DFT results

## TaRuAs [F-43m], Ta vacancy
r²SCAN with HSE06 band edges results
unpaired electron count at charge +1: 0.00
unpaired electron count at charge 0: 1
unpaired electron count at charge -1: 2
unpaired electron count at charge -2: 3
unpaired electron count at charge -3: 2

## zircon-type YAsO<sub>4</sub> [I4<sub>1</sub>/amd], native As interstitial
r²SCAN with HSE06 band edges results
unpaired electron count at charge -3: 0.00

## Ba<sub>13</sub>Sn<sub>8</sub>Si<sub>6</sub>As<sub>22</sub> [I-42m], In replacing Sn
r²SCAN+rVV10 with HSE06 band edges results
remark: further charges may be stable
unpaired electron count at charge 0: 1
unpaired electron count at charge -1: 0.00

## CaCu<sub>2</sub>O<sub>4</sub> [I4<sub>1</sub>/a], Cl replacing O
r²SCAN with HSE06 band edges results
remark: further charges may be stable
unpaired electron count at charge +1: 0.00
unpaired electron count at charge 0: 1